Simulation summary

## low-density amorphous InGaZnO$_4$ (4.75 g/cm³), Ga atom (neighbours O at 1.81, 1.82 and 1.92 Å; H at 1.65 Å; nearest metal In at 3.14 Å; 1.65 Å from the defect) at an O vacancy holding one H (charge +1; as H on metal; the missing O was bonded to 2 In and 1 Ga; nearest metals Ga at 1.7 Å, In at 2.0 Å, In at 2.4 Å, Ga at 3.3 Å and Zn at 3.8 Å)
LAK on r2SCAN geometries results
remark: such values missed their lab check; a learned potential made the glass
⁷¹Ga quadrupole coupling C_Q (eQV_zz/h): 22.1 MHz
EFG asymmetry parameter η: 0.48